Simulation summary

Within SG4, In3Ga3P2As4 (P3m1) is found to have an E_form of -0.2 eV/atom.
intermetallic MnIr3Al2 (P-3m1) (at 20 GPa) was studied in mBEEF, where its magnetic moment per atom equals 0.7 μ_B/atom.
the hafnium tantalum carbide HfTa3C2 (C2/m) was studied in DFT-r2SCAN, where its ⟨d_NN⟩ (Hf site, 3-fold coordination) equals 2.244 Å.
Within DFT-HSE06, InGaAl4Sb4P2 (Cm) (on the lattice of InGaAl4Sb4As2) is found to have a calculated energy gap of 0.7 eV.